Simulation summary

c-Si, pair made of a gold substitutional and the manganese interstitial, charge +1, spin 3/2, about C3v symmetry, nucleus: Si with 4 Si at 2.34 to 2.35 Å, 4.84 Å from the atom with the most spin, mean of 3 alike by r2SCAN on HSE06 geometries (remark: may be spin-contaminated; sensitive to the k-mesh; the isotropic part lacks core polarization) => ²⁹Si isotropic hyperfine coupling constant -9.02 MHz, anisotropic ²⁹Si hyperfine constant b (A∥ = a + 2b) -0.84 MHz
wurtzite GaN (space group P63mc), In on Ga's site next to a vacancy of Ga, charge -1, spin 1, about Cs symmetry, nucleus: Ga with 4 N at 1.92 to 1.96 Å, 1.92 Å from the atom with the most spin, mean of 2 alike by HSE06 (remark: the isotropic part lacks core polarization) => ⁶⁹Ga isotropic hyperfine coupling -51.1 MHz, Ga-69 dipolar hyperfine constant A$_{dip}$ (A∥ = A$_{iso}$ + 2A_dip) 0.45 MHz
reaction in which gaseous TaI$_5$ and Al(N(CH$_3$)$_2$)3 swap ligands to produce gaseous Ta(N(CH$_3$)$_2$)I4 and Al(N(CH$_3$)$_2$)2I by transition-state theory with Eckart tunneling on PBE0-D3(BJ)//ωB97X-D3(BJ) (remark: not checked against measurements; in ωB97M-V at 300 °C it's limited by collisions, so only an upper bound; one step's saddle wasn't found in DFT; overstated, as the saddle lies below the reactants) => log10 of the bimolecular rate constant in cm³/(molecule·s) at 100 °C (high-pressure limit) -9.7, log10 of the bimolecular rate constant in cm³/(molecule·s) at 200 °C (high-pressure limit) -9.7, log10 of the bimolecular rate constant in cm³/(molecule·s) at 300 °C (high-pressure limit) -9.9, log10 of the bimolecular rate constant in cm³/(molecule·s) at 400 °C (high-pressure limit) -10.6
t-ZrO$_2$, iron-for-zirconium substitution by r2SCAN (remark: this charge state isn't settled) => QTAIM charge of the Fe atom with the defect in the +6 charge state 1.97 e, QTAIM charge of the Fe atom with the defect in the +5 charge state 2.01 e, QTAIM charge of the Fe atom with the defect in the +3 charge state 1.93 e, QTAIM charge of the Fe atom with the defect in the -4 charge state 0.68 e
amorphous GaZnO_x (Ga/Zn = 2/1), O atom (bonded to 4 Ga; to 3 Ga without the defect; 3.50 Å from the defect) at an O vacancy (charge +2; the missing O was bonded to 3 Ga; nearest metals Ga at 1.9 Å, Ga at 1.9 Å, Ga at 2.1 Å, Ga at 3.2 Å and Zn at 3.5 Å) by LAK on r2SCAN geometries (remark: such values missed their lab check; a learned potential made the glass; includes a lasting rearrangement of the glass) => ¹⁷O NMR quadrupolar coupling parameter C_Q 3.50 MHz
Rh (space group Fm-3m), interstitial N next to a vacancy of Rh by PBEsol + defect scattering theory => residual resistivity per atomic percent in the dilute limit 4.81 μΩ cm per at.%
Al$_{0.25}$Ga$_{0.75}$N capped with Si$_3$N$_4$ on its polar surfaces, N atom (bonded to 1 Al at 1.89 Å and 3 Ga at 1.93 to 1.98 Å; 3.9 Å from the defect's centre; 1.4 Å into the Al0.25Ga0.75N from the interface at the metal face (0001) of Al0.25Ga0.75N) at interstitial H (charge -1; 2.6 Å into the Al0.25Ga0.75N from the interface at the metal face (0001) of Al0.25Ga0.75N) in a stack by PBEsol ΔSCF on HSE06 geometries (remark: atoms' shifts narrowly missed their lab check; one small model of the interface) => ΔE$_B$(N 1s) relative to the same atom in the defect-free system -0.30 eV, initial-state contribution to the N 1s core-level shift relative to the same atom without the defect -0.29 eV, core-hole screening contribution to the N 1s shift with respect to the same atom in the absence of the defect -0.01 eV
•Si≡O3 defect near the interface of SiO$_2$ on Si-strained Si$_{0.75}$Ge$_{0.25}$(001), 3.6 Å into the amorphous SiO2 from interface 2, total charge 0, reaction: Si• + H2O → Si-OH + H by r2SCAN+rVV10 (remark: one path at one site in one model; the bonds that change differ from those named; the released atom ends up bonded, not free; more than one step, with one saddle converged; not checked against measurements) => transition-state energy relative to the isolated neutral dangling bond and gas-phase H$_2$O -0.12 eV
the reaction TiCp2* → Ti(cyclo[CCHCHCHCH])(Cp)* + H* on Si-terminated TiSi(210) (axes b < c < a) by harmonic transition-state theory on rev-vdW-DF2 (remark: this method missed its lab check on barriers; an adsorbate's ring lies on the surface, and has nearly left its metal) => log10 of the site-normalized backward rate constant in s⁻¹ at unit coverages, 300 °C 5.2
inward diffusion of F at the Al-terminated Al3Ti(110) surface, 1.4 F atoms/nm², from its most stable site up to 2.15 Å deep to that 2.15 to 5 Å deep by r2SCAN+rVV10 on rescaled rev-vdW-DF2 geometries (remark: not checked against measurements) => overall energy barrier without zero-point correction 0.35 eV
the aqueous cleavage of the Si-O bond of Si(OH)2F-OSiH3 (a cluster model of SiO2) by H3PO4, 2 further explicit waters, etchant at 1 mol/L, associative path by ωB97M-V/C-PCM//B3LYP-D4 (remark: this method missed its lab check) => Gibbs energy of activation at 25 °C taken as the largest increase from the reactants or any preceding minimum 54.0 kJ mol⁻¹, log10 of the pseudo-first-order Eyring rate constant per bond in s⁻¹ at 25 °C and 1 mol/L etchant 3.3
gas-phase ligand exchange MnCp2 + AlH3 → MnHCp + AlH2Cp by ωB97M-V//ωB97X-D3(BJ) (remark: not checked against measurements; a ground state's spin is unsure) => molar reaction enthalpy Δ$_r$H at T = 298 K 30.9 kJ mol⁻¹, reaction Gibbs free energy (T = 100 °C, p = 1 bar) 23.3 kJ mol⁻¹, reaction Gibbs free energy (T = 200 °C, p = 1 bar) 20.1 kJ mol⁻¹, reaction Gibbs free energy (T = 300 °C, p = 1 bar) 16.8 kJ mol⁻¹, reaction Gibbs free energy (T = 400 °C, p = 1 bar) 13.3 kJ mol⁻¹
hydroxylated α-cristobalite SiO$_2$(101) (single silanols, 4.9 OH/nm²), band of the symmetric C-H stretch of CH2 bonded to two C (one mode per cell) at the reacting site before the step O-Ru(EtCp)* + N2H4 → O-Ru(NHNH2)* + EtCpH (earlier: Ru(EtCp)(dmpd) binds at O-H and loses dmpd as Hdmpd; dmpd = 2,4-dimethylpentadienyl), 1.6 nm² cell by PBEsol (remark: another conformer than in r2SCAN+rVV10) => bond length averaged over the stretching bonds 1.109 Å
monoclinic yttrium aluminum nitride (YAl$_3$N$_4$) (space group Cm), niobium-for-aluminum substitution, an ordered alloy, on the 2a site with 4 N neighbours at a mean 1.95 Å by HSE06 => most positive stable charge state 2 e, lowest charge state that is stable 0.00 e
near-interface V_O at Si(001)/SiO$_2$, interface model 3, 0.1 Å into the amorphous SiO2 from interface 1, total charge 0, reaction: Si-Si + H2O → Si-OH + H-Si by HSE06 + transition-state theory with a kT/h prefactor (remark: one path at one site in one model; not checked against measurements) => lg(k$_f$/s⁻¹), ZPE-corrected, at 125 °C -7.1, lg(k$_f$/s⁻¹), ZPE-corrected, at 400 °C 1.3, decadic logarithm of the ZPVE-corrected rate constant of the reverse reaction in s⁻¹ at 125 °C -17.0, decadic logarithm of the ZPVE-corrected rate constant of the reverse reaction in s⁻¹ at 400 °C -4.6
NH$_2$/NH-terminated β-Si$_3$N$_4$(0001) (6.0 NH$_2$ nm⁻², 6.0 NH nm⁻²), band of the Si-N stretch of NH2 bonded to Si (mixed with the antisymmetric Si-N stretch of NH bonded to two Si; 3 modes per cell) at the reacting site after the step N-H* + N-Hf(NH2)3* → (N)2Hf(NH2)2* + NH3 (earlier: HfCl4 binds at N-H and loses Cl as HCl, then NH3 replaces the grafted group's Cl with NH2, releasing HCl (three times)), 1.5 nm² cell by PBEsol (remark: not checked against measurements; the product may have lower forms; less sure, as it couples to atoms that were held) => IR intensity per cell with the field normal to the surface 16 km/mol
HfO$_2$(001) (monoclinic, clean surface), F atom (in C4F4; bonded to C; F-C 1.34 Å; one of 2 alike) of reacted hexafluorobutadiene (split into C4F4 (on Hf and O) and 2 × F (on Hf)), coverage 0.95 per nm² by PBEsol ΔSCF on r2SCAN+rVV10 geometries (remark: its lab check passed, but had no case like this; the surface is metastable, as it has a lower form; other products may be lower) => F 1s core ionization energy (relative to the vacuum level of the surface with no adsorbate, calibrated using one experimental peak) 692.67 eV
cubic tantalum carbide (TaC) (space group Fm-3m), rhenium-for-tantalum substitution by r2SCAN => net Bader charge of rhenium 1.12 e, magnetic moment on the Re atom 0 μB, relaxation volume ΔV$_{rel}$ -1.7 Å^3, minimum Re-C distance 2.18 Å
wurtzite AlN (space group P63mc), Ge on Al's site next to Ge on Al's site, charge -1, spin 1/2, about Cs symmetry, nucleus: Ge with 4 N at 1.88 to 2.01 Å, part of the defect and with the most spin by HSE06 (remark: this charge is never the stable one) => C$_Q$(⁷³Ge) -35.1 MHz, asymmetry of the EFG tensor 0.52, atomic spin population (Voronoi partitioning) 0.282 electrons, integrated s spin density inside the atomic PAW sphere 0.164 electrons, spin-up minus spin-down p occupation in the atom's PAW sphere 0.055 electrons, d-orbital spin population in the atom's PAW sphere 0.012 electrons
titanium grain boundary diffusion in fcc iridium at the Σ9 (221)[1-10] symmetric tilt GB by PBEsol (remark: the same calculation in r2SCAN missed its lab check) => substitutional Ti energy relative to the most stable Ti site there 0.00 eV, excess energy of the Ti_Ir–V_Ir defect complex over the most favorable Ti state there 1.55 eV, relative energy of the Ti interstitial or interstitialcy, referenced to the most stable Ti state there 2.96 eV
hexagonal tungsten carbide (WC) (space group P-6m2), calcium diffusion by exchange with a vacancy, on W's site, paired with a vacancy of W, rich limits set by the pure elements or spontaneous vacancies, ignoring other compounds by optB86b-vdW on r2SCAN geometries (remark: the same calculation in r2SCAN missed its lab check; may not be converged with the cell's size; diffusion in real samples may be far faster) => E$_a$ for diffusion, equilibrium c$_v$, W-rich 9.45 eV, E$_a$ for diffusion, equilibrium c$_v$, C-rich 8.96 eV
4H-SiC (space group P6$_3$mc), platinum-for-silicon substitution, 4H polytype, charge 0, spin 1, on the hexagonal site of Si, about Cs symmetry, nucleus: C with 3 Si at 1.85 to 1.90 Å and 1 Pt at 2.03 Å, 2.03 Å from the atom with the most spin, mean of 2 alike by HSE06 (remark: the ground state is unsure) => ¹³C hyperfine A-tensor eigenvalue closest to zero 0.76 MHz, A(¹³C) principal value (second largest in magnitude) -2.94 MHz, A(¹³C) principal value (largest in magnitude) 13.0 MHz, part of the ¹³C hyperfine constant a$_{iso}$ due to core-electron spin polarization -6.69 MHz
non-crystalline In–Ga–Zn oxide with [In]:[Ga]:[Zn] = 2:3:1, Ga atom (bonded to 4 O; to 5 O without the defect; 2.77 Å from the defect) at interstitial H (charge -1; as a hydroxyl; nearest metals In at 2.6 Å, Ga at 2.6 Å, In at 2.7 Å, Ga at 2.8 Å and In at 2.8 Å) by HSE06 on r2SCAN geometries (remark: such values missed their lab check; a learned potential made the glass; metals trap two of the electrons, and in HSE06 such forms are almost never as stable as charge +1; includes a lasting rearrangement of the glass) => ⁷¹Ga quadrupolar coupling constant C_Q 26.8 MHz
hydroxylated hexagonal La$_2$O$_3$(0001) surface with 10.0 OH/nm², band of the antisymmetric La-O stretch of O bonded to Hf and three La (one mode per cell) at the reacting site after the step O-HfCl3* + H2O → O-HfCl2(OH)* + HCl (earlier: HfCl4 binds at O-H and loses Cl as HCl), 1.2 nm² cell by rev-vdW-DF2 (remark: one of several forms of this termination; the product may have lower forms) => bond length averaged over the stretching bonds 2.474 Å
non-crystalline ZrSiO$_4$, reaction Si-O + H2 → Si-H + H-O of one molecule with one Si-O bond, at one 1.59 Å bond picked for a low transition state, with the attacked Si bonded to 4 O, and the leaving O to 1 Si and 1 Zr at an angle of 126° to the bond by rev-vdW-DF2 on r2SCAN+rVV10 geometries (remark: barely checked against measurements; a learned potential made the glass; other bonds change too; probably about 0.2 eV too low, to judge by coupled cluster on molecules; the search is unsure in glasses with a metal; the highest of 2 saddles; the attacked bond doesn't fully break) => transition-state energy relative to the gas-phase molecule and pristine glass 1.37 eV, E$_{act}$ with respect to the molecule's most favorable state next to the bond 1.19 eV
bare Cu(111), O atom (bonded to 3 Cu of the surface) of the adsorbed product of the step MoO2Cl2 → MoOCl2* + O*, coverage 1.14 per nm² by PBEsol ΔSCF on r2SCAN+rVV10 geometries (remark: not checked against measurements; not fully relaxed in its magnetic state; the product may have lower forms) => ΔBE(O 1s) vs. O bonded to Mo in MoO$_2$Cl$_2$(g) (adsorbate-free surface work function Φ added) -4.48 eV
amorphous In-Zn oxide (In:Zn = 2:1), Zn atom (bonded to 4 O; 2.08 Å from the defect) at an O vacancy (charge 0; the missing O was bonded to 2 In and 1 Zn; nearest metals In at 1.5 Å, In at 1.9 Å, Zn at 2.1 Å, Zn at 3.6 Å and In at 3.6 Å) by LAK on r2SCAN geometries (remark: such values missed their lab check; a learned potential made the glass; includes a lasting rearrangement of the glass) => ⁶⁷Zn quadrupole coupling constant (C_Q) -20.4 MHz
bare W(110), C atom (bonded to 3 C and Ru) of intact adsorbed (2,4-dimethylpentadienyl)(ethylcyclopentadienyl)ruthenium, coverage 0.88 per nm² by PBEsol ΔSCF on r2SCAN+rVV10 geometries (remark: its lab check passed, but had no case like this; partly dissociated, with a bond stretched by over 18%; a charge-transfer final state, so the main line may lie higher) => C 1s core-level binding energy (CLBE, Fermi-level reference, aligned to one measured peak) 284.93 eV
the reaction O2* → 2 O* on Si-terminated HfSi(210) (axes b < c < a) by harmonic transition-state theory on optB88-vdW//rev-vdW-DF2 (remark: the same calculation in rev-vdW-DF2 missed its lab check on barriers; it probably has a faster way to split; the saddle is mainly another motion than the bond's breaking) => decadic logarithm of the forward rate coefficient in s⁻¹ at 200 °C 12.0, decadic logarithm of the forward rate coefficient in s⁻¹ at 300 °C 12.1, decadic logarithm of the forward rate coefficient in s⁻¹ at 400 °C 12.2, log10 of the site-normalized backward rate constant in s⁻¹ at unit coverages, 300 °C -35.7, log₁₀ of the surface reaction probability per collision from the gas phase at 300 °C 0.0
non-crystalline AlOF, ligand transfer F* + Ga(CH3)3 → CH3* + GaF(CH3)2, which hands CH3 to a top Al atom (originally bonded to 4 F and 2 O), 1.39 nm² cell by r2SCAN+rVV10 (remark: one site of one small amorphous model; the ligand ends on another atom; the starting site has a lower form) => C-Al separation in the product between the intended bonding partners 2.86 Å
Pd2Si (space group P-62m), Cl trapped at a vacancy of Si, the lowest of the inequivalent Si sites, Cl next to 9 Pd by r2SCAN => smallest ħω of the three localized Cl modes in a rigid host lattice 16 meV, Cl vibrational energy ħω (middle of three modes, frozen host lattice) 28 meV, highest of the three localised-mode energies of chlorine (frozen host) 28 meV
HCO adsorbed on Ru(0001) precovered with 0.6 cymene per nm², 1.59 nm² cell, cymene: p-cymene by r2SCAN+rVV10//rev-vdW-DF2 (remark: the same calculation in rev-vdW-DF2 missed its lab check on clean surfaces; an adsorbed state may be short-lived) => formation energy E$_f$ with respect to gaseous CH$_4$, H$_2$O and H$_2$ 1.29 eV